DFT results

compound & symmetry & system & functional & remark & isotropic ¹³C hyperfine coupling a [MHz] & axial ¹³C hyperfine coupling b (A∥ = a + 2b) [MHz] & net spin on the atom (in its Voronoi cell) [electrons] \\
\hline
carbon (C) & Fd-3m & Tc at a substitutional site (Tc_{C}), charge +1, spin 1, about Td symmetry, nucleus: C with 4 C at 1.54 Å, 3.57 Å from the atom with the most spin, mean of 6 alike & DD-PBE0 on HSE06 geometries & - & 0.12 & 0.45 & 0.000 \\
4H-silicon carbide & - & S atom occupying a C lattice site paired with O at an interstitial site (S_{C}–O_{i}), 4H polytype, charge +1, spin 1/2, on the quasi-cubic site of C, about C1 symmetry, nucleus: C with 4 Si at 1.86 to 1.90 Å, 2.73 Å from the atom with the most spin & PBEsol on HSE06 geometries & this charge is never the stable one & 27.9 & 6.28 & 0.061 \\